DFT results

According to HSE06, monoclinic Al8P5BiAs2 (Pm) has a density of 3.401 g/cm³, a mean distance to the nearest neighbour of 2.405 Å, a lattice constant a of 7.973 Å, a lattice constant b of 3.980 Å, a lattice constant c of 11.91 Å and a β of the conventional cell of 109.5 °.
According to rev-vdW-DF2, monoclinic Si2GeSb3Te9 (Cm) has a density of 6.168 g/cm³, a mean distance to the nearest neighbour of 2.897 Å, a lattice constant a of 7.110 Å, a lattice constant b of 12.28 Å, a lattice constant c of 10.40 Å and a β of the conventional cell of 103.2 °.
At the PBEsol level, orthorhombic Gd2Co2Pb5Si (Amm2) shows a density of 10.67 g/cm³, a mean distance to the nearest neighbour of 2.572 Å, a lattice constant a of 6.680 Å, a lattice constant b of 6.649 Å, a lattice constant c of 10.49 Å and a mean distance from Si to its nearest neighbour of 2.130 Å.
At the PBEsol level, monoclinic Pb2GeTe2Se (C2/c) shows a density of 7.829 g/cm³, a mean distance to the nearest neighbour of 2.955 Å, a lattice constant a of 7.476 Å, a lattice constant b of 13.18 Å, a lattice constant c of 7.513 Å and a β of the conventional cell of 109.7 °.
At the r2SCAN level, cubic ordered Cs0.25K0.75Au (Im-3m) shows a density of 6.548 g/cm³, a mean distance to the nearest neighbour of 3.496 Å, a lattice constant a of 8.075 Å, a mean distance from Cs to its 8 nearest neighbours of 3.496 Å and a mean distance from K to its 8 nearest neighbours of 3.496 Å.
According to HSE06+D3, monoclinic InGaAlTe3 (Cm) has a density of 4.998 g/cm³, a mean distance to the nearest neighbour of 2.624 Å, a lattice constant a of 18.12 Å, a lattice constant b of 4.158 Å, a lattice constant c of 10.86 Å and a β of the conventional cell of 105.1 °.
At the PBEsol level, rhombohedral NaLi5O6 (R32) shows a density of 2.312 g/cm³, a mean distance to the nearest neighbour of 1.777 Å, a lattice constant a of 5.675 Å, a lattice constant c of 11.88 Å, a mean distance from Li to its 6 nearest neighbours of 2.137 Å and a mean distance from Na to its 6 nearest neighbours of 2.221 Å.
According to r2SCAN+rVV10, monoclinic ordered MoS0.5TeSe0.5 (Pm) has a density of 6.707 g/cm³, a mean distance to the nearest neighbour of 2.554 Å, a lattice constant a of 6.282 Å, a lattice constant b of 3.291 Å, a lattice constant c of 6.685 Å and a β of the conventional cell of 90.69 °.
At the r2SCAN level, orthorhombic Fe6Co6NiPt (Amm2) shows a density of 9.588 g/cm³, a mean distance to the nearest neighbour of 2.495 Å, a lattice constant a of 3.573 Å, a lattice constant b of 3.578 Å, a lattice constant c of 25.54 Å and a mean distance from Ni to its 12 nearest neighbours of 2.583 Å.
According to PBEsol, tetragonal La2FeO4 (I4/mmm) has a density of 7.269 g/cm³, a mean distance to the nearest neighbour of 2.131 Å, a lattice constant a of 3.756 Å, a lattice constant c of 12.88 Å and a mean distance from Fe to its 4 nearest neighbours of 1.878 Å.
At the r2SCAN level, tetragonal CoNiAu2Sn8 (I4/mmm) shows a density of 9.033 g/cm³, a mean distance to the nearest neighbour of 2.743 Å, a lattice constant a of 6.363 Å, a lattice constant c of 13.27 Å, a mean distance from Ni to its 8 nearest neighbours of 2.728 Å and a mean distance from Co to its 8 nearest neighbours of 2.716 Å.
According to HSE06, Mg2STe (I-42d) has a density of 3.136 g/cm³, a mean distance to the nearest neighbour of 2.549 Å, a lattice constant a of 6.068 Å, a lattice constant c of 11.98 Å and a mean distance from S to its 4 nearest neighbours of 2.473 Å.
According to PBEsol, cubic CsKUBr6 (F-43m) has a density of 4.580 g/cm³, a mean distance to the nearest neighbour of 2.991 Å, a lattice constant a of 10.89 Å, a mean distance from Cs to its 12 nearest neighbours of 3.849 Å and a mean distance from K to its 12 nearest neighbours of 3.849 Å.
At the r2SCAN level, tetragonal CrMo2Au12 (I4/m) shows a density of 16.75 g/cm³, a mean distance to the nearest neighbour of 2.860 Å, a lattice constant a of 6.513 Å, a lattice constant c of 12.18 Å, a mean distance from Cr to its 12 nearest neighbours of 2.891 Å and a mean distance from Mo to its 12 nearest neighbours of 2.889 Å.
According to PBEsol, triclinic ordered Sr0.5Ca0.5Ge2O5 (P1) has a density of 5.109 g/cm³, a mean distance to the nearest neighbour of 1.856 Å, a lattice constant c of 6.919 Å and a mean distance from Sr to its 8 nearest neighbours of 2.584 Å.
At the r2SCAN level, Rh3S8 (R-3) shows a density of 5.112 g/cm³, a mean distance to the nearest neighbour of 2.174 Å and a mean distance from Rh to its 6 nearest neighbours of 2.391 Å.
According to r2SCAN, tetragonal Fe5B2Ge (I4/mcm) has a density of 7.547 g/cm³, a mean distance to the nearest neighbour of 2.119 Å, a lattice constant a of 5.595 Å, a lattice constant c of 10.50 Å and a mean distance from Ge to its 10 nearest neighbours of 2.456 Å.
At the rev-vdW-DF2 level, monoclinic HfSn2S2Te4 (Cm) shows a density of 6.292 g/cm³, a mean distance to the nearest neighbour of 2.748 Å, a lattice constant a of 13.63 Å, a lattice constant b of 3.884 Å, a lattice constant c of 10.09 Å and a β of the conventional cell of 101.8 °.
At the r2SCAN level, Ba2La2Si3Ge (Cm) shows a density of 4.992 g/cm³, a mean distance to the nearest neighbour of 2.886 Å, a lattice constant a of 14.89 Å, a lattice constant b of 4.672 Å, a lattice constant c of 6.781 Å and a β of the conventional cell of 90.26 °.
At the r2SCAN level, orthorhombic La3Ag3Ga6Al2In (F222) shows a density of 7.031 g/cm³, a mean distance to the nearest neighbour of 2.702 Å, a lattice constant a of 6.131 Å, a lattice constant b of 11.12 Å, a lattice constant c of 18.40 Å and a mean distance from Al to its 4 nearest neighbours of 2.624 Å.
At the r2SCAN level, hexagonal TaNbIrAl3 (P6_3mc) shows a density of 9.867 g/cm³, a mean distance to the nearest neighbour of 2.624 Å, a lattice constant a of 5.150 Å, a lattice constant c of 8.017 Å, a mean distance from Ta to its 16 nearest neighbours of 3.004 Å and a mean distance from Nb to its 16 nearest neighbours of 3.005 Å.
According to r2SCAN, orthorhombic Nb2CoIr (Pmn2_1) has a density of 11.84 g/cm³, a mean distance to the nearest neighbour of 2.573 Å, a lattice constant a of 4.316 Å, a lattice constant b of 5.341 Å, a lattice constant c of 5.316 Å and a mean distance from Co to its 11 nearest neighbours of 2.734 Å.
At the r2SCAN level, tetragonal HfNb3Ag4Ge8 (I4mm) shows a density of 8.956 g/cm³, a mean distance to the nearest neighbour of 2.708 Å, a lattice constant a of 5.329 Å, a lattice constant c of 19.19 Å, a mean distance from Hf to its 12 nearest neighbours of 2.961 Å and a mean distance from Nb to its 12 nearest neighbours of 2.960 Å.
At the PBEsol level, hexagonal FePtMn6 (P-6m2) shows a density of 11.09 g/cm³, a mean distance to the nearest neighbour of 2.410 Å, a lattice constant a of 5.038 Å, a lattice constant c of 3.955 Å and a mean distance from Mn to its 12 nearest neighbours of 2.481 Å.
At the r2SCAN+D3(BJ) level, monoclinic ordered ScIn2Te2.5S1.5 (Pm) shows a density of 5.063 g/cm³, a mean distance to the nearest neighbour of 2.649 Å, a lattice constant a of 7.152 Å, a lattice constant b of 4.117 Å, a lattice constant c of 14.54 Å and a β of the conventional cell of 100.4 °.
According to HSE06, triclinic ordered Mo1.5W0.5OsTe4 (P1) has a density of 8.681 g/cm³, a mean distance to the nearest neighbour of 2.664 Å, a lattice constant a of 7.073 Å, a lattice constant b of 7.093 Å, a lattice constant c of 7.196 Å and a mean distance from Mo to its 9 nearest neighbours of 2.731 Å.
According to r2SCAN, monoclinic Hf4TiVN4 (Cm) has a density of 11.32 g/cm³, a mean distance to the nearest neighbour of 2.092 Å, a lattice constant a of 9.992 Å, a lattice constant b of 4.598 Å, a lattice constant c of 6.116 Å and a β of the conventional cell of 114.9 °.
According to r2SCAN, monoclinic La4PdPt3Si4 (C2) has a density of 8.451 g/cm³, a mean distance to the nearest neighbour of 2.694 Å, a lattice constant a of 6.046 Å, a lattice constant b of 14.63 Å, a lattice constant c of 6.042 Å and a β of the conventional cell of 90.44 °.
At the r2SCAN level, Ni7PdAu6Al2 (C2) shows a density of 13.28 g/cm³, a mean distance to the nearest neighbour of 2.583 Å, a lattice constant a of 5.578 Å, a lattice constant b of 14.12 Å, a lattice constant c of 5.568 Å and a β of the conventional cell of 90.69 °.
According to r2SCAN, Sc2Zr2Se3S3 (Pm) has a density of 4.341 g/cm³, a mean distance to the nearest neighbour of 2.628 Å, a lattice constant a of 6.442 Å, a lattice constant b of 6.351 Å, a lattice constant c of 6.494 Å and a β of the conventional cell of 119.3 °.
At the PBEsol level, BaAg2VSe3S (P1) shows a density of 5.717 g/cm³, a mean distance to the nearest neighbour of 2.459 Å, a lattice constant a of 6.303 Å, a lattice constant b of 6.370 Å, a lattice constant c of 6.373 Å and a mean distance from S to its 3 nearest neighbours of 2.528 Å.
At the PBEsol level, orthorhombic Zr2Mn3Ge4 (Fmmm) shows a density of 7.828 g/cm³, a mean distance to the nearest neighbour of 2.528 Å, a lattice constant a of 5.091 Å, a lattice constant b of 8.849 Å, a lattice constant c of 12.01 Å and a mean distance from Zr to its 15 nearest neighbours of 2.986 Å.